Compound, Case, Theory, Remark, Shortest bond length Ni-Al [Å], Longest bond length Ni-Al [Å], Shortest bond length Ni-Ni [Å], Longest bond length Ni-Ni [Å], Bond length Ni-C (to the adsorbate) [Å]
clean NiAl(110) slab, "surface Ni atom (bonded to 6 Al and 4 Ni, and to C of the adsorbate; level with the adsorbate-free surface's top heavy atom) beside reacted Cr(CO)6 (split into C5CrO5 (on Al and Ni) and CO (on Ni)), coverage 1.08 per nm²", r2SCAN+rVV10, other products may be lower, 2.45, 2.55, 2.83, 2.98, 1.75